Calculated properties

With r2SCAN, we obtain for HfGeW2O10 (Pmm2) (remark: doubtful: it includes the strain energy of another functional's geometry) an excess enthalpy over a mechanical mixture of Pmma HfWO5 and Pmma GeWO5 of -14.13 meV atom⁻¹.